DFT-r2SCAN run on LaCm(PO4)2 (I-4m2, tetragonal) finished: mean atomic volume = 13.4 Å3/atom
DFT-r2SCAN run on HfTi4Ir (C2/m, monoclinic) finished: NN Ti–Ir separation = 2.57 angstrom, first-neighbor distance r(Ti–Ti) = 2.69 angstrom, NN Hf–Ir separation = 2.76 angstrom
r2SCAN+rVV10 run on La3PaS7 (Cmcm, orthorhombic) finished: average Bader volume of La = 21.5 Å^3, average Bader volume of Pa = 18.8 Å^3, average Bader volume of S = 30.9 Å^3
DFT-r2SCAN run on Tm2Cu2In (P4/mbm) finished: Tm 5d contribution to N(E_F) in states per eV per Tm atom = 1.09, Cu 3d contribution to N(E_F) in states per eV per Cu atom = 0.092, In 5s contribution to N(E_F) in states per eV per In atom = 0.020, In 5p contribution to N(E_F) in states per eV per In atom = 0.47
r2SCAN+rVV10 run on RbTlSnTe2 (C2/m, monoclinic) finished: hull distance = 83 meV per atom, cohesive energy E_c = 2.88 eV/atom, D_calc = 5.59 g/cc, energy of formation including the spin-orbit interaction = -0.526 eV/atom
DFT-r2SCAN run on ordered SrPt3Sb0.5As0.5 (Pmmn, orthorhombic) finished: mean atomic volume = 21.3 Å3/atom
DFT-r2SCAN run on Mn3Ni12Cu (P4/mmm) (remark: metallic, and in good metals electrons carry most of the heat) finished: Pugh ratio (K/G) = 2.02, longitudinal elastic wave velocity (v_l) = 6.08 km/s, transverse speed of sound = 3.32 km/s, Debye velocity = 3.70 km/s, Debye temperature = 495 K, κ_L,min = 1.4 W/m·K
r2SCAN+U run on SrCu3Hf4O12 (Im-3, cubic) finished: ⟨q_Bader⟩(Sr) = 1.58 e, ⟨q_Bader⟩(Cu) = 1.20 e, ⟨q_Bader⟩(Hf) = 2.72 e, ⟨q_Bader⟩(O) = -1.34 e